[r²SCAN] crystalline Mo3Mg gate electrode on HfO2 (remark: a learned potential made the glass; this method failed its lab check): effective workfunction Φ_eff = 3.841 eV
[r²SCAN] largely disordered NiTa gate electrode on HfO2, with 4.5 O/nm² at the interface (remark: a learned potential made the glass; this method failed its lab check): effective workfunction Φ_eff = 4.248 eV
[r²SCAN] V3Co gate electrode on HfO2 (remark: a learned potential made the glass; this method failed a lab check: effective work function on HfO₂): effective workfunction Φ_eff = 3.804 eV
[r²SCAN] largely disordered RuY gate electrode on Al2O3, with 2 O/nm² at the interface (remark: a learned potential made the glass; this method failed its lab check): effective workfunction Φ_eff = 3.648 eV